Simulation summary

Q: What does r2SCAN+rVV10 give for Ba5AlAt5 (space group C2/m, No. 12)?
A: The unscreened plasma frequency is 0.55 eV, the √⟨v_F²⟩ is 1.93 ×10⁵ m/s, the ρλ is 335 ×10⁻¹⁶ Ω m², the lowest free-carrier plasma energy is 0.49 eV, the largest principal value of ωp is 0.60 eV and the ρ0λ along the best axis is 292 ×10⁻¹⁶ Ω m².